Computed values

| Compound | Symmetry | Theory | Lattice constant a [Å] | Lattice parameter b [Å] | Lattice constant c [Å] | ρ [g/cm3] | Mean NN distance [Å] | Conventional-cell β [°] |
|---|---|---|---|---|---|---|---|---|
| GeHfN4Sn2 | Cm, No. 8 | r2SCAN | 9.431 | 5.850 | 5.280 | 7.348 | 1.977 | 122.3 |